We ran AM05 on SrZn2Cl4F2 [C2/m] (remark: doubtful: it includes the strain energy of another functional's geometry) and found that its E_f is -1.98 eV/atom.

When Al5P3As2 [R3m, rhombohedral] is calculated with DFT-PBEsol, the static dielectric constant κ is 10.9.

We ran mBJ on AuAlS2 [I-42d, tetragonal] and found that its electron effective mass is 0.25 m₀.

When InNbO4 [Cmcm, orthorhombic] is calculated with DFT-PBEsol, the E_f is -2.17 eV/atom.